{"compound": "Ba6GaBiSb", "space_group": "P-6", "method": "PET-MAD-S 1.6 (machine-learned potential)", "average volume per atom [Å3/atom]": 43}